{"compound": "amorphous In-Ga-Zn oxide (In:Ga:Zn = 2:2:1)", "system": "28 In atoms, defect-free, quenched sample 2", "method": "r2SCAN", "remark": "not checked against measurements; a learned potential made the glass", "rms deviation of per-atom initial-state In 1s shifts from their mean [eV]": 0.29, "lowest initial-state In 1s BE shift relative to the site average [eV]": -0.57, "maximum ΔE_B(In 1s) (initial-state, relative to the atoms' mean) [eV]": 0.72}
{"compound": "amorphous InGaZnO4", "system": "24 In atoms, defect-free, quenched sample 6", "method": "r2SCAN", "remark": "not checked against measurements; a learned potential made the glass", "rms deviation of per-atom initial-state In 1s shifts from their mean [eV]": 0.35, "lowest initial-state In 1s BE shift relative to the site average [eV]": -0.65, "maximum ΔE_B(In 1s) (initial-state, relative to the atoms' mean) [eV]": 0.82}